- orthorhombic BiRhSe (Pbca, No. 61), temperature: 300: r2SCAN+rVV10 r2SCAN Boltzmann-transport lattice thermal conductivity κl along the best-conducting direction at 300 K 12.75 W/(m K), direction-averaged phonon thermal conductivity of the isotopically pure crystal at 300 K from the Boltzmann transport equation with r2SCAN 11.33 W/(m K), r2SCAN BTE 4ph share of heat-carrying phonon scattering at T = 300 K 2.7 %, cutoff MFP giving half of the total lattice thermal conductivity at 300 K by the BTE with the r2SCAN meta-GGA 138.3 nm, a-axis lattice thermal conductivity at 300 K (r2SCAN, phonon BTE) 11.62 W/(m K), lattice thermal cond. κ_latt ∥ b (T = 300 K, r2SCAN, Boltzmann eq.) 12.75 W/(m K)
- wurtzite BeSe (P63mc, No. 186), temperature: 300: r²SCAN r2SCAN Boltzmann-transport lattice thermal conductivity κl along the best-conducting direction at 300 K 81.60 W/(m K), direction-averaged phonon thermal conductivity of the isotopically pure crystal at 300 K from the Boltzmann transport equation with r2SCAN 188.76 W/(m K), r2SCAN BTE 4ph share of heat-carrying phonon scattering at T = 300 K 7.3 %, cutoff MFP giving half of the total lattice thermal conductivity at 300 K by the BTE with the r2SCAN meta-GGA 115.8 nm, a-axis lattice thermal conductivity at 300 K (r2SCAN, phonon BTE) 81.60 W/(m K), lattice thermal cond. κ_latt ∥ b (T = 300 K, r2SCAN, Boltzmann eq.) 81.60 W/(m K)